{"formula": "TlLiCl4", "sg": "#12", "case": "two-dimensional (2D) nanosheet, 1 layer", "xc": "optB86b-vdW", "remark": "doubtful: it includes the strain energy of another functional's geometry", "ΔH_f [eV atom⁻¹]": -1.17}
{"formula": "Ga5In2As2Sb5", "sg": "#44", "case": "Te substituting for As, 1 in 4", "xc": "MACE-MPA-0 (machine-learned potential)", "energy of substitution [eV]": 0.02}